First-principles data

1. RuAs2(101)/PrSF(001) interface: r2SCAN+rVV10 with HSE06 band edges (remark: 4f levels left out) VBM of RuAs2 relative to PrSF 1.63 eV, CBM of RuAs2 relative to PrSF 0.55 eV
2. Zn2V2O7(110)/WS2(0001) interface: r2SCAN+rVV10 with HSE06 band edges VBM of Zn2V2O7 relative to WS2 -2.72 eV, CBM of Zn2V2O7 relative to WS2 -0.77 eV